GdI3 (R-3) | r2SCAN+rVV10 | hole effective mass in the ab plane: 2.6 m0 | c-axis hole mass m_h,c: 0.52 m0
NZP-type calcium titanium phosphate | DFT-r2SCAN | hole effective mass in the ab plane: 21 m0 | c-axis hole mass m_h,c: 12 m0
C18H14Br4N2O6 (P-1) | r2SCAN+rVV10 | hole effective mass at 23 degrees from the crystallographic a direction: 2.7 m0 | hole mass 3° off [1−11]: 6.0 m0
Ba4O10Ru3 (Cmce) | DFT-r2SCAN | c-axis hole mass m_h,c: 2.4 m0 | a-axis hole mass m_h,a: 31 m0
BBa2IO3 (P-3m1) | DFT-r2SCAN | hole effective mass in the ab plane: 1.3 m0
RbNa2Au3P2 (R-3m) | DFT-r2SCAN | hole effective mass in the ab plane: 0.25 m0 | c-axis hole mass m_h,c: 1.7 m0
Cl4Fr2Sn (I4/mmm) | r2SCAN+rVV10 | hole effective mass in the ab plane: 0.14 m0
CsSb4O6Cl (P6/mmm) | r2SCAN+rVV10 | hole effective mass in the ab plane: 12 m0 | c-axis hole mass m_h,c: 0.85 m0
Li2SiSe3 (Cmc21) | DFT-r2SCAN | c-axis hole mass m_h,c: 0.72 m0 | a-axis hole mass m_h,a: 1.5 m0 | hole effective mass along [010]: 3.1 m0
H4I5U (I4) | r2SCAN+rVV10 | hole effective mass in the ab plane: 4.9 m0 | c-axis hole mass m_h,c: 2.0 m0
MnSn2Se3 (Pnma) | r2SCAN+rVV10 | hole effective mass along [010]: 0.17 m0 | a-axis hole mass m_h,a: 0.18 m0 | c-axis hole mass m_h,c: 3.3 m0
Zn2AsAt (I-42d) | r2SCAN+rVV10 | hole effective mass in the ab plane: 0.48 m0 | c-axis hole mass m_h,c: 0.64 m0
Ag2Cl8NaSe (P2/m) | r2SCAN+rVV10 | hole mass 3° off [101]: 0.95 m0 | hole effective mass along [010]: 3.7 m0 | hole mass 6° off [10−1]: 24 m0
InMgO4Rh (P4122) | DFT-r2SCAN | hole effective mass in the ab plane: 2.6 m0 | c-axis hole mass m_h,c: 7.5 m0
Cs2CuK3Sb2 (R-3m) | r2SCAN+rVV10 | hole effective mass in the ab plane: 5.2 m0 | c-axis hole mass m_h,c: 2.8 m0
Ca2O5S (C2/m) | DFT-r2SCAN | hole effective mass along [010]: 0.79 m0 | hole effective mass at 4 degrees from the crystallographic a direction: 35 m0